Calculated properties

## pristine (-111) facet of monoclinic-phase HfO2, ordered monolayer of the amine C6H7N (R-NH2 → RNH2*, R = phenyl)
r²SCAN+rVV10 on rev-vdW-DF2 geometries results
remark: not checked against measurements; a small difference, which magnifies errors; at one density or more, protons moved, so the layer isn't quite the equation's product
reaction energy per additional molecule as coverage goes from 2.29 to 4.58 nm⁻² (negative if favourable): -1.0 eV

## pristine W(110), inhibitor layer of benzenethiol (bound by PhSH → C6H5* + S* + ½ H2), slab cell with a surface area of 1.48 nm²
optB88-vdW//r²SCAN+rVV10 results
remark: r2SCAN+rVV10 missed its lab check on layers' densities and losses; the first product reacted further; this form may be reached only by further steps
ΔE_rxn per added molecule, 0 → 0.7 nm⁻²: -5.13 eV
ΔE_rxn per added molecule, 0.7 → 1.3 nm⁻²: -5.21 eV
ΔE_rxn per added molecule, 1.3 → 2 nm⁻²: -4.29 eV
ΔE_rxn per added molecule, 2 → 2.7 nm⁻²: -2.62 eV

## bare rutile SnO2(110), ordered monolayer of the thiol C8H18S (R-SH → RS* + H*, R = octyl, H* on a surface anion)
rev-vdW-DF2 results
remark: not checked against measurements; sensitive to the slab's thickness; a small difference, which magnifies errors
reaction energy per additional molecule as coverage goes from 2.33 to 3.11 nm⁻² (negative if favourable): -2.0 eV

## pristine (101) face of TiO2 in the anatase structure, ordered monolayer of the carboxylic acid C3H6O2 (R-COOH → RCOO* + H*, R = ethyl, H* on a surface anion)
optB88-vdW on rev-vdW-DF2 geometries results
remark: not checked against measurements; a small difference, which magnifies errors
reaction energy per additional molecule as coverage goes from 2.58 to 3.45 nm⁻² (negative if favourable): -1.6 eV

## pristine Cu(111), inhibitor layer of benzotriazole (bound by benzotriazole → C6H4N3* + ½ H2), slab cell with a surface area of 1.48 nm²
rev-vdW-DF2//r²SCAN+rVV10 results
remark: r2SCAN+rVV10 missed its lab check on layers' densities and losses
ΔE_rxn per added molecule, 4 → 4.7 nm⁻²: -0.66 eV
ΔE_rxn per added molecule, 4.7 → 5.4 nm⁻²: 0.74 eV

## α-quartz SiO2(0001) slab with a geminal hydroxyl coverage of 9.7 OH/nm², ordered monolayer of the aminosilane C15H35NOSi (O-H* + R-SiMe2(NMe2) → O-SiMe2R* + HNMe2, R = 11-hydroxyundecyl)
r²SCAN+rVV10 on rev-vdW-DF2 geometries results
remark: not checked against measurements; a small difference, which magnifies errors
reaction energy per additional molecule as coverage goes from 1.95 to 2.44 nm⁻² (negative if favourable): -1.2 eV
reaction energy per additional molecule as coverage goes from 2.44 to 3.25 nm⁻² (negative if favourable): -0.7 eV

## pristine Ru(0001), inhibitor layer of butyltrihydroxysilane (bound by Si(nBu)(OH)3 → SiC4H11O3* + ½ H2), slab cell with a surface area of 1.57 nm²
RPBE//r²SCAN+rVV10 results
remark: r2SCAN+rVV10 missed its lab check on layers' densities and losses
ΔE_rxn per added molecule, 0 → 0.6 nm⁻²: 0.15 eV
ΔE_rxn per added molecule, 0.6 → 1.3 nm⁻²: 0.51 eV
ΔE_rxn per added molecule, 1.3 → 1.9 nm⁻²: -1.25 eV
ΔE_rxn per added molecule, 1.9 → 2.5 nm⁻²: 0.06 eV
ΔE_rxn per added molecule, 2.5 → 3.2 nm⁻²: 0.35 eV
ΔE_rxn per added molecule, 3.2 → 3.8 nm⁻²: -0.30 eV

## pristine Mo(110), inhibitor layer of 3-hexyne (bound by hexyne → C6H9* + ½ H2), slab cell with a surface area of 1.54 nm²
rev-vdW-DF2//r²SCAN+rVV10 results
remark: r2SCAN+rVV10 missed its lab check on layers' densities and losses
ΔE_rxn per added molecule, 0 → 0.7 nm⁻²: -3.53 eV
ΔE_rxn per added molecule, 0.7 → 1.3 nm⁻²: -3.50 eV
ΔE_rxn per added molecule, 1.3 → 2 nm⁻²: -3.33 eV
ΔE_rxn per added molecule, 2 → 2.6 nm⁻²: -3.25 eV
ΔE_rxn per added molecule, 2.6 → 3.3 nm⁻²: -1.72 eV
ΔE_rxn per added molecule, 3.3 → 3.9 nm⁻²: -1.00 eV